Pd2Si (dipalladium silicide) in R-3m, No. 166
functional: rSCAN
energy of formation: -0.6 eV/atom
measured: Pd2Si (P-62m): formation enthalpy -240.2 kJ/mol

VMnAl2 in Imm2
functional: GGA-PBEsol
volume: 13 Å³/atom

PbGeSi6 in Amm2
functional: GGA-PBEsol
bulk modulus: 76 GPa

YC8 in P6/mmm, No. 191
functional: r²SCAN
density of states within about 0.2 eV of the Fermi level: 0.168 states/eV per atom